According to r2SCAN+rVV10, I4/mmm MoSi2(001) on Pnnm PtGe2(101) has a work of separation W_sep of 2.70 J m-2 and a shortest nearest-neighbour distance across the interface of 2.37 angstrom.
At the r2SCAN+rVV10 with HSE06 band edges level, defect chalcopyrite ZnAl2Se4(100) covered by cubic YIr2(100) (remark: this method failed a lab check: a barrier's change between two metals on one substrate) shows a Φ_Bn of 1.16 eV and a Φ_Bp of 2.07 eV.
At the r2SCAN+rVV10 with HSE06 band edges level, Ag(111) on LaGaO3(120) (orthorhombic perovskite structure) shows a Φ_Bn of 2.47 eV.
At the r2SCAN+rVV10 level, chalcopyrite MgGeP2(001)/cubic ZnSe(100) (remark: not checked against measurements) shows a valence band offset ΔE_v (positive if lower in ZnSe) of -0.13 eV and a conduction band offset ΔE_c (positive if lower in ZnSe) of -0.22 eV.
According to r2SCAN+rVV10, triclinic HfZrO4(110) [baddeleyite (110)]/tetragonal MgF2(101) has a work of separation W_sep of 0.85 J m-2, a shortest nearest-neighbour distance across the interface of 2.10 angstrom and an interface dipole of -0.97 eV.
At the r2SCAN+rVV10 level, cubic AgSbF6(110)/rhombohedral AlF3(10-14) shows a work of separation W_sep of 0.66 J m-2, a shortest nearest-neighbour distance across the interface of 1.89 angstrom and an interface dipole of -1.57 eV.
According to DFT-r2SCAN, diamond(111) with a PtGa2 overlayer has an interface energy of 3.33 J m-2.
According to DFT-r2SCAN, B in place of Si at the interface of TiC(111) on 4H-SiC(000-1) (0.76×10¹⁴ per cm²) (remark: the reference site may not be converged; an idealized interface; this method failed its lab check on Si and Ge) has an E_seg (bulk 4H-SiC → interface) of -0.90 eV.
At the r2SCAN+rVV10 level, tetragonal MnIr(101)/olivine-type BeAl2O4(100) shows a shortest nearest-neighbour distance across the interface of 2.09 angstrom and an interface dipole of 0.78 eV.
At the r2SCAN+rVV10 with HSE06 band edges level, Sn(100)/SiO2(0001) (quartz structure) shows a Φ_Bn of 2.01 eV.
According to r2SCAN+rVV10 with HSE06 band edges, cubic Mg3P2(100)/tetragonal Cu2ZnGeS4(001) has a valence band offset ΔE_v (positive if lower in Cu2ZnGeS4) of -0.44 eV and a conduction band offset ΔE_c (positive if lower in Cu2ZnGeS4) of 0.13 eV.
According to r2SCAN+rVV10, monoclinic SrBi2O4(100)/rhombohedral KYS2(10-14) has a work of separation W_sep of 0.38 J m-2, a shortest nearest-neighbour distance across the interface of 2.30 angstrom and an interface dipole of -0.63 eV.
At the DFT-r2SCAN level, a largely disordered Tl3Ru gate electrode on Al2O3 (remark: a learned potential made the glass; this method failed its lab check) shows an EWF of 4.017 eV.
At the DFT-r2SCAN level, lanthanum substitution for cobalt at the seven-fold CoSi2(001)/Si(001) interface (1.69×10¹⁴ per cm²) (remark: another sort of site lies lower; the contact is strongly strained; an idealized interface; this method failed its lab check) shows a segregation energy E_seg from the CoSi2 interior of -5.19 eV.
According to r2SCAN+rVV10 with HSE06 band edges, cubic CaTe(100)/orthorhombic YF3(010) has a valence band offset ΔE_v (positive if lower in YF3) of 6.06 eV and a conduction band offset ΔE_c (positive if lower in YF3) of -2.23 eV.
At the r2SCAN+rVV10 with HSE06 band edges level, monoclinic Y2GeO5(10-1) covered by cubic ScSb(100) (remark: this method failed a lab check: a barrier's change between two metals on one substrate) shows a Φ_Bn of 1.43 eV and a Φ_Bp of 4.43 eV.
At the r2SCAN+rVV10 level, rhombohedral CaSnF6(01-12)/tetragonal CuBSe2(103) shows a work of separation W_sep of 0.51 J m-2, a shortest nearest-neighbour distance across the interface of 1.39 angstrom and an interface dipole of 0.26 eV.
At the r2SCAN+rVV10 level, hexagonal Tm(0001)/orthorhombic SrSi6N8(010) (remark: this method failed a lab check: work of separation) shows a work of separation W_sep of 3.30 J m-2.
At the r2SCAN+rVV10 level, rhombohedral KLuS2(10-14)/tetragonal KrF2(112) shows a work of separation W_sep of 0.95 J m-2, a shortest nearest-neighbour distance across the interface of 1.94 angstrom and an interface dipole of -2.63 eV.
At the DFT-HSE06 level, Te replacing Si at the interface between C49-TiSi2(021) and Si(110) (1.19×10¹⁴ per cm²) (remark: the contact is strongly strained; the reference site may not be converged; an idealized interface; the same calculation in r2SCAN failed its lab check) shows an E_seg (from bulk Si) of -2.67 eV, a dopant energy at the interface minus that in bulk C49-TiSi2 of -2.02 eV and a redistribution energy of the dopant from bulk Si into bulk C49-TiSi2 of -0.66 eV.
According to r2SCAN+rVV10, I4/mmm Ba2SnO4(001) on Fm-3m NiO(100) has a work of separation W_sep of 0.99 J m-2, a shortest nearest-neighbour distance across the interface of 2.17 angstrom and an interface dipole of -2.05 eV.
At the r2SCAN+rVV10 level, R-3m HgIn(11-20) on Aea2 Si2CN4(100) (remark: this method failed a lab check: work of separation) shows a work of separation W_sep of 0.90 J m-2.
At the DFT-r2SCAN level, crystalline Mo3HfN4 on amorphous HfO2 with 4.5 O/nm² between them (remark: a learned potential made the glass; this method failed its lab check) shows an EWF of 4.824 eV.
At the r2SCAN+rVV10 with HSE06 band edges level, cubic AlP(100) covered by orthorhombic Cr3C2(001) (remark: this method failed a lab check: a barrier's change between two metals on one substrate) shows a Φ_Bn of 1.22 eV and a Φ_Bp of 1.05 eV.